DFT results

## WReCo2B2 (Pmn21, #31)
r²SCAN results
formation energy from the elements: -0.31 eV per atom